DFT results

With r²SCAN+rVV10, we obtain for a neutral Si atom on Ga's site in clean (10-10) surface of GaN strained in-plane by +3.0% (1.40 nm² supercell) an average silicon–host bond length in the first atomic layer of the surface of 1.80 angstrom, a ⟨d(Si–host)⟩ for Si in atomic layer 2 of 1.79 angstrom, an average Si–host bond length for Si in the third atomic layer of 1.80 angstrom, a mean length of the Si atom's bonds to the host (in the fourth atomic layer) of 1.79 Å and an average Si–host bond length for Si in the sixth atomic layer of 1.80 angstrom.

With r²SCAN+rVV10, we obtain for the reaction Si (adatom) + Sb (top layer) → Si (top layer) + Sb (adatom) (incorporation of an adatom) on clean Si(001)-2×1 terminated by a monolayer of Sb (2.36 nm² supercell) (remark: includes a rearrangement of the surface; its electronic state is in doubt) a mean silicon–host bond length with silicon in the outermost layer of 2.49 angstrom.

With r²SCAN+rVV10, we obtain for a neutral Si atom on Al's site in clean AlN(11-20) surface (cell area 1.07 nm²) (remark: includes a rearrangement of the surface; the reference has a trapped carrier, so it depends on that one's depth) a mean length of the Si atom's bonds to the host (in the fourth atomic layer) of 1.77 Å.